1. Pb₂HfNbO₆ (I4mm, tetragonal), neutral niobium-on-lead antisite defect, 30-atom host supercell: DFT (r2SCAN) density of states within about 0.4 eV of the Fermi energy 0.288 states/eV per atom
2. CuInSn₂ (P4/mmm, tetragonal), gallium replacing indium, with 25% gallium: DFT (r2SCAN) (remark: doubtful: the k-mesh, or the interpolation on it, may be too coarse) density of states within about 0.4 eV of the Fermi energy 0.391 states/eV per atom
3. delta-AuSn, palladium replacing gold, on 1 of 16 sublattice sites: hybrid DFT (HSE06) density of states within about 0.4 eV of the Fermi energy 0.292 states/eV per atom
4. Sb2AsS2 (C2/m), B substituting for As, 1 in 6: rVV10 density of states within about 0.4 eV of the Fermi energy 0.066 states/eV per atom
5. Hf₄MnRh₃ (P4/mmm, tetragonal), nickel replacing rhodium (next to 8 Hf and 6 Rh), on 1 of 12 sublattice sites: DFT (r2SCAN) density of states within about 0.4 eV of the Fermi energy 0.623 states/eV per atom
6. ordered Mg₀.₇₅Zn₀.₂₅Cu₂ (Cm, monoclinic), silver replacing copper (site 3 of 4), on 1 of 24 sublattice sites: r²SCAN+SOC density of states within about 0.4 eV of the Fermi energy 0.359 states/eV per atom
7. NbCr₆Sn₃Ge₃ (P3m1, trigonal): DFT (r2SCAN) density of states within about 0.4 eV of the Fermi energy 0.948 states/eV per atom
8. Sc₈P₃S₄ (C2/m, monoclinic), neutral scandium monovacancy (next to 1 P and 4 S), 30-atom host supercell: hybrid DFT (HSE06) density of states within about 0.4 eV of the Fermi energy 0.307 states/eV per atom
9. TaPd (P4/nmm), Lu substituting for Pd, 1 in 16: HSE03 density of states within about 0.4 eV of the Fermi energy 0.562 states/eV per atom
10. MgPd₂Cu (C2/m, monoclinic), cobalt replacing copper, on 1 of 8 sublattice sites: DFT (r2SCAN) (remark: doubtful: it relaxed to a cell whose proportions differ from the given one's by over 8%) density of states within about 0.4 eV of the Fermi energy 0.240 states/eV per atom, spin polarization near E_F -4.08 %, total magnetic moment per cell 2.283 μ_B, largest on-site spin moment 2.139 μ_B
11. MgHf₄S₈ (C2/m, monoclinic), neutral sulfur monovacancy (site 1 of 3), 26-atom host supercell: r²SCAN+SOC density of states within about 0.4 eV of the Fermi energy 0.377 states/eV per atom
12. Y2Ir4CoSi3 (P-4m2), Pd substituting for Ir (site 1 of 3), 1 in 16: DFT (r2SCAN) density of states within about 0.4 eV of the Fermi energy 0.468 states/eV per atom, spin polarization near E_F -1.01 %, total magnetic moment per cell 7.79 μ_B, largest on-site spin moment 2.020 μ_B
13. MnFe₅Pd₂ (Pmmm, orthorhombic), neutral iron monovacancy (next to 10 Fe and 4 Pd), 32-atom host supercell: DFT (r2SCAN) density of states within about 0.4 eV of the Fermi energy 0.673 states/eV per atom, spin polarization near E_F -60.25 %, total magnetic moment per cell 74.66 μ_B, largest on-site spin moment 3.908 μ_B
14. HfCoSi (Pnma, orthorhombic): r²SCAN-L density of states within about 0.4 eV of the Fermi energy 0.675 states/eV per atom
15. TiPtSi (P6₃mc, hexagonal): DFT (r2SCAN) density of states within about 0.4 eV of the Fermi energy 0.380 states/eV per atom
16. ordered Ba₀.₅Ca₀.₅IrN (P4̄m2, tetragonal), neutral iridium self-interstitial, 24-atom host supercell: TM density of states within about 0.4 eV of the Fermi energy 0.329 states/eV per atom